CuAl3 (space group R-3m), (11-20) surface, 5.7 Å film by EAM (force field) → surface energy 1.2 J/m2
ZnPb (space group Pm-3m), (110) surface, 12.9 Å film by r2SCAN (remark: doubtful: it includes the strain energy of another functional's geometry) → surface energy 0.4 J/m2
Rh (space group Fm-3m), (111) surface, 15.3 Å film by MEAM (force field) → surface energy 2.6 J/m2
(11-20)-oriented rhombohedral FeNiSi4 surface (space group R-3m), 5.7-Å-thick slab by PBEsol (remark: doubtful: it includes the strain energy of another functional's geometry) → surface energy 1.8 J/m2
(100)-oriented orthorhombic In5P2Sb3 surface (space group Imm2), 4.4-Å-thick slab by LDA (remark: doubtful: it includes the strain energy of another functional's geometry) → surface energy 0.5 J/m2
(100)-oriented monoclinic MgZn4O5 surface (space group C2/m), 13.0-Å-thick slab by r2SCAN+D4 → surface energy 2.5 J/m2
SnSiO4 (space group Cmmm), (010) surface, 12.9 Å film by r2SCAN+D3(BJ) (remark: doubtful: it includes the strain energy of another functional's geometry) → surface energy 1.7 J/m2
(010)-oriented orthorhombic ZrMoP2 surface (space group Imm2), 6.8-Å-thick slab by PBEsol → surface energy 2.1 J/m2
(100)-oriented tetragonal Ga4AlAs5 surface (space group I-4), 13.5-Å-thick slab by PBE (remark: doubtful: it includes the strain energy of another functional's geometry) → surface energy 0.9 J/m2
(010)-oriented orthorhombic GeSc2Se2Te2 surface (space group Imm2), 5.7-Å-thick slab by PBE (remark: doubtful: it includes the strain energy of another functional's geometry) → surface energy 0.2 J/m2
(11-20)-oriented trigonal Zn3SSe2 surface (space group P3m1), 6.0-Å-thick slab by PET-MAD-S 1.6 (machine-learned potential) → surface energy 0.5 J/m2
(11-20)-oriented LiNbO3-type magnesium metasilicate surface, 4.9-Å-thick slab by rigid-ion Morse (force field) → surface energy 1.7 J/m2
(10-10)-oriented 2H-GaCuO2 surface (space group P63/mmc), 13.1-Å-thick slab by PBE → surface energy 0.6 J/m2
(110)-oriented chalcopyrite CuTlSe2 surface, 6.2-Å-thick slab by PBEsol → surface energy 0.4 J/m2
(11-20)-oriented trigonal GdY2N3 surface (space group P-3m1), 5.2-Å-thick slab by SevenNet-l3i5+D3(BJ) (machine-learned potential) → surface energy 2.6 J/m2
layered hexagonal AlN (space group P63/mmc), (0001) surface, 8.4 Å film by PET-OMat-S (machine-learned potential) → surface energy 0.8 J/m2